Computed values

| compound | system | method | remark | dTS(Ti-N), breaking bond [Å] | imaginary frequency of the transition state (magnitude, rigid slab) [cm^-1] | q_Bader(ads) at the TS [e] | ΔZPE‡ (forward) [eV] |
|---|---|---|---|---|---|---|---|
| Ti–N(CH3)2 bond scission in surface-bound Ti(N(CH3)2)4, yielding Ti(N(CH3)2)3* and N(CH3)2*, on the Si-terminated (111) facet of C54-phase TiSi2 with 13.2 coadsorbed H atoms per nm² | 1.82 nm² of surface per periodic cell | rev-vdW-DF2 | the layer has a lower arrangement that the search missed; the surface itself rearranges; counts from the reactant's rearranged layer; the top may be too high, as its layer is in a higher form than the reactant's; the search may have missed a lower arrangement of the layer; may include a further rebuilding of the surface | 3.35 | 55 | -0.56 | 0.06 |